DFT results

| crystal | symmetry | system | measured | functional | bulk modulus [GPa] |
|---|---|---|---|---|---|
| Ba$_{31}$O$_{31}$HBr | C2 | - | - | r2SCAN meta-GGA | 66 |
| Zr$_7$ScC$_8$ | Fm$\bar{3}$m | - | - | r2SCAN meta-GGA | 221 |
| In10Ga4Se21 | P31c | - | - | r2SCAN+rVV10 | 32 |
| Sr$_3$KSbO$_6$ | R$\bar{3}$c | - | - | r2SCAN meta-GGA | 90 |
| Ac$_4$Si$_2$PO$_8$Cl | P2$_1$/m | - | - | r2SCAN+rVV10 | 91 |
| Be$_2$SrAs$_2$ | I4/mmm | - | - | r2SCAN meta-GGA | 66 |
| B20 OsSi | - | ISPIN = 1 | - | r2SCAN meta-GGA | 224 |
| Y$_5$Si$_3$ | I4/mcm | - | - | DFT (PBEsol) | 72 |
| Cu$_2$Zr$_2$As$_3$ | P6$_3$/mmc | - | - | r2SCAN meta-GGA | 121 |
| OsZrB | P$\bar{6}$2m | - | - | r2SCAN meta-GGA | 261 |
| W$_{14}$Ta$_{12}$CsSb$_4$ | P4/mmm | - | - | r2SCAN meta-GGA | 106 |
| TiMnCo | Cmcm | - | - | r2SCAN meta-GGA | 134 |
| Ba5O4Te | Cmcm | - | - | r2SCAN meta-GGA | 39 |
| Ti3SnNb2O13 | P2/m | - | - | r2SCAN+U | 176 |
| V2O5 | P4/n | - | V2O5 (Pmmn): bulk modulus = 50 GPa | r2SCAN meta-GGA | 31 |
| Pd3Cu21Ag2Au10 | P4/mmm | - | - | r2SCAN meta-GGA | 158 |
| Nb$_2$CBi | P$\bar{3}$m1 | - | - | r2SCAN meta-GGA | 68 |
| α-CuN$_2$O$_6$ | - | - | - | r2SCAN+U+rVV10 | 19 |
| Cr$_2$AlY$_2$F$_{15}$ | R$\bar{3}$c | - | - | r2SCAN meta-GGA | 17 |
| Pt$_3$Ir$_2$W$_3$ | Amm2 | - | - | r2SCAN meta-GGA | 334 |
| Mn$_2$PbO$_5$ | P$\bar{1}$ | - | - | r2SCAN+U+rVV10 | 84 |
| InZn$_2$LiSeS$_3$ | P2/m | - | - | r2SCAN+rVV10 | 40 |
| BaCs$_4$Cl$_6$ | R$\bar{3}$c | - | - | r2SCAN meta-GGA | 13 |
| RuCo$_2$Ta | P4/mmm | - | - | r2SCAN meta-GGA | 223 |